DFT results

Compound; System; Theory; Remark; Adsorption Gibbs free energy ΔG_ads(T, p) at T = 200 °C and p = 10 Pa, harmonic approximation [eV]; Adsorption Gibbs free energy ΔG_ads(T, p) at T = 300 °C and p = 10 Pa, harmonic approximation [eV]; Adsorption Gibbs free energy ΔG_ads(T, p) at T = 400 °C and p = 10 Pa, harmonic approximation [eV]
Hacac adsorbed on Al-terminated Ni2Al3(10-11); Hacac: acetylacetone (enol); optB88-vdW//rev-vdW-DF2; the same calculation in rev-vdW-DF2 missed its lab check on binding energies; -1.45; -1.14; -0.83
Al(N(CH3)2)2(acac) adsorbed on Al/Ru-terminated RuAl(110); acac: acetylacetonate; r²SCAN+rVV10//rev-vdW-DF2; "the same calculation in rev-vdW-DF2 missed its lab check on binding energies; the slab's lower magnetic state isn't used"; -1.56; -1.19; -0.81
CH3CHNCH3 adsorbed on Al/Cu-terminated η2-CuAl(001) (axes b < c < a); -; rev-vdW-DF2; this method missed its lab check on binding energies; -0.40; -0.11; 0.17
CH₃C(CH₃)NH/NiAl(100) (Al-terminated); -; rev-vdW-DF2; this method missed its lab check on binding energies; -1.08; -0.78; -0.49